First-principles data

## Cd3STe2 in I-4m2, tetragonal
DFT (LDA) results
remark: doubtful: it includes the strain energy of another functional's geometry
formation enthalpy: -0.43 eV/atom